According to rVV10, a neutral vacancy on the H sublattice (site 1 of 2) in monoclinic N2H3I3 (space group P21/m) (32-atom supercell, referenced to the pure elements) has a defect formation enthalpy ΔHf of 2.1 eV.
At the DFT-PBEsol level, a neutral vacancy on the Sn sublattice (site 1 of 3) in monoclinic Sn3Si4C3 (space group Cm) (30-atom supercell, referenced to the pure elements) (remark: doubtful: a label or description may not fit the structure that was computed) shows a defect formation enthalpy ΔHf of -1.6 eV.
At the OFR2 level, a neutral Si interstitial in Zr3TiWSi3 (space group P-6c2) (32-atom cell, from the pure elements) (remark: doubtful: it includes the strain energy of another functional's geometry) shows a defect formation enthalpy ΔHf of 0.1 eV.
At the DFT-PBEsol level, a neutral Y vacancy (14-fold site) in Y4Rh3Au (space group P4/mmm) (32-atom cell, from the pure elements) shows a defect formation enthalpy ΔHf of 3.2 eV.
According to DFT-PBEsol, neutral antisite Ni on the Fe sublattice (next to 3 Co, 4 Fe and 1 Ni) in rhombohedral Fe6CoNi intermetallic (space group R-3m) (32-atom supercell, referenced to the pure elements) has a defect formation enthalpy ΔHf of 0.2 eV.
At the rVV10 level, a neutral Se vacancy (site 4 of 7) in SnPt3SSe7 (space group P3m1) (36-atom cell, from the pure elements) shows a defect formation enthalpy ΔHf of 1.7 eV.
According to DFT-PBEsol, a neutral vacancy on the Au sublattice (site 1 of 4) in tetragonal calcium gold aluminum silicide CaAu4Al8Si (space group P4mm) (28-atom supercell, referenced to the pure elements) has a defect formation enthalpy ΔHf of 2.7 eV.
According to DFT-PBEsol, a neutral vacancy on the B sublattice in tetragonal magnesium rhodium platinum boride MgRh2PtB (space group P4/mmm) (30-atom supercell, referenced to the pure elements) has a defect formation enthalpy ΔHf of 1.1 eV.
According to PET-OMat-S (machine-learned potential), a neutral vacancy on the Na sublattice (14-fold site) in tetragonal Na5CuO2Te (space group P4/mmm) (36-atom supercell, referenced to the pure elements) has a defect formation enthalpy ΔHf of 1.8 eV.
At the rVV10 level, neutral antisite Ge on the Se sublattice (site 3 of 5) in monoclinic Ge8SSe7 (space group Cm) (32-atom supercell, referenced to the pure elements) shows a defect formation enthalpy ΔHf of 2.0 eV.
According to MACE-MPA-0 (machine-learned potential), a neutral native Li interstitial in monoclinic Li4Ba3Bi4 intermetallic (space group C2/m) (33-atom supercell, referenced to the pure elements) has a defect formation enthalpy ΔHf of 0.2 eV.
According to PET-OMat-S (machine-learned potential), a neutral native Te interstitial in rhombohedral cesium lutetium telluride CsLuTe2 (space group R-3m) (28-atom supercell, referenced to the pure elements) has a defect formation enthalpy ΔHf of 1.5 eV.
According to DFT-PBEsol, a neutral O vacancy (site 1 of 3) in Sr2ZrTaO6 (space group P-1) (30-atom cell, from the pure elements) has a defect formation enthalpy ΔHf of 6.5 eV.
According to r2SCAN+rVV10, a neutral vacancy on the Sb sublattice (site 3 of 5) in monoclinic gallium aluminum antimonide Ga4AlSb5 (space group Cm) (30-atom supercell, referenced to the pure elements) (remark: doubtful: it includes the strain energy of another functional's geometry) has a defect formation enthalpy ΔHf of 3.2 eV.
According to SCAN+rVV10, a neutral vacancy on the Sb sublattice (next to 4 Ga) in monoclinic InGa5As3Sb3 (space group Pm) (24-atom supercell, referenced to the pure elements) (remark: doubtful: it includes the strain energy of another functional's geometry) has a defect formation enthalpy ΔHf of 2.7 eV.
According to DFT-r2SCAN, a neutral Cu-on-Pd antisite (site 1 of 7) in Pd14CuBi (space group Amm2) (32-atom cell, from the pure elements) has a defect formation enthalpy ΔHf of -0.2 eV.
According to PET-OMAD-S (machine-learned potential), a neutral vacancy on the In sublattice (site 2 of 3) in trigonal indium gallium arsenide In3GaAs4 (space group P3m1) (32-atom supercell, referenced to the pure elements) has a defect formation enthalpy ΔHf of 3.1 eV.
At the MACE-MPA-0 (machine-learned potential) level, a neutral vacancy on the Fe sublattice in tetragonal FePd3 intermetallic (space group I4/mmm) (iron-rich, 32 atoms/cell) shows a defect formation enthalpy ΔHf of 1.7 eV.
According to PET-OMat-S (machine-learned potential), neutral antisite Al on the Mo sublattice (next to 12 Al) in orthorhombic WMo3Cu2Al10 intermetallic (space group Cmmm) (32-atom supercell, referenced to the pure elements) has a defect formation enthalpy ΔHf of 1.6 eV.
At the DFT-r2SCAN level, neutral antisite Ga on the Au sublattice (4-fold site) in tetragonal Ba2Au3InGa4 intermetallic (space group P-4m2) (30-atom supercell, referenced to the pure elements) shows a defect formation enthalpy ΔHf of 0.2 eV.
At the DFT-HSE06 level, a neutral vacancy on the Pt sublattice in orthorhombic Pt2Pd5Al intermetallic (space group Pbam) (32-atom supercell, referenced to the pure elements) (remark: doubtful: it includes the strain energy of another functional's geometry) shows a defect formation enthalpy ΔHf of 1.4 eV.
According to r2SCAN+SOC, a neutral vacancy on the Zn sublattice in rhombohedral Sc4Ir2PdZn intermetallic (space group R-3m) (32-atom supercell, referenced to the pure elements) (remark: doubtful: it includes the strain energy of another functional's geometry) has a defect formation enthalpy ΔHf of 0.5 eV.
According to PET-OMat-S (machine-learned potential), neutral antisite La on the Mg sublattice (next to 4 La, 4 Mg and 6 Zn) in rhombohedral Mg3La2Zn3 intermetallic (space group R3m) (32-atom supercell, referenced to the pure elements) has a defect formation enthalpy ΔHf of 1.2 eV.
At the DFT-r2SCAN level, neutral antisite Ta on the Mo sublattice in a sheet of tantalum molybdenum selenide TaMoSe4 (36-atom supercell, referenced to the pure elements) shows a defect formation enthalpy ΔHf of -0.8 eV.
At the vdW-DF-cx level, a neutral Rh interstitial in CsRhSe2 (space group P-3m1) (36-atom cell, from the pure elements) (remark: doubtful: it includes the strain energy of another functional's geometry) shows a defect formation enthalpy ΔHf of 2.6 eV.
At the DFT (LDA) level, a neutral Sn vacancy in Sr5Ga2Sn (space group Fmmm) (32-atom cell, from the pure elements) (remark: doubtful: it includes the strain energy of another functional's geometry) shows a defect formation enthalpy ΔHf of 2.4 eV.
At the DFT-PBEsol level, a neutral Mn vacancy in Na2MnNiO4 (space group P2/m) (32-atom cell, from the pure elements) shows a defect formation enthalpy ΔHf of 4.0 eV.
According to MACE-MPA-0 (machine-learned potential), a neutral Cl interstitial in EuCl2 (space group Pnma) (24-atom cell, Eu-rich) (remark: doubtful: the cells may differ in a second way, such as a distortion that only some of them made, so their differences needn't come from the stated change) has a defect formation enthalpy ΔHf of 3.6 eV.
According to PET-OMat-S (machine-learned potential), a neutral native Rh interstitial in tetragonal rhodium silver selenide Rh2AgSe4 (space group I41/amd) (28-atom supercell, referenced to the pure elements) has a defect formation enthalpy ΔHf of 1.0 eV.
At the DFT-r2SCAN level, a neutral N interstitial in rhombohedral MgCu5 intermetallic (space group R32) (magnesium-rich, 24 atoms/cell) shows a defect formation enthalpy ΔHf of 1.1 eV.
At the PET-OMAD-S (machine-learned potential) level, a neutral Y vacancy in LaYSbTe (space group R3m) (28-atom cell, from the pure elements) shows a defect formation enthalpy ΔHf of 2.7 eV.
According to DFT-HSE06, neutral antisite Ta on the Nb sublattice (site 1 of 5) in monoclinic TaNb7AsP7 (space group P2) (32-atom supercell, referenced to the pure elements) (remark: doubtful: it includes the strain energy of another functional's geometry) has a defect formation enthalpy ΔHf of 0.2 eV.